DFT results

1. Mn₃Ni₄As₃ in I-4m2: r²SCAN B0 133 GPa
2. ordered Cs₀.₅Rb₀.₅F in Fm-3m: r²SCAN+rVV10 net magnetization 0.0 μB/atom
3. MnCN₂ in R-3m: r²SCAN spin-spiral stabilization energy relative to the most stable collinear configuration 0.0 meV per magnetic atom, magnitude of the spin-spiral wave vector q 0 ° per nm, spin-spiral turn angle between the closest neighbors that turn, measured from collinear alignment 0.00 deg, fraction of the spin-twist energy cost canceled by competing exchange interactions 40 %
4. LuBrF₂ in Cmcm: HSE06+D3 enthalpy of formation -3.5 eV/atom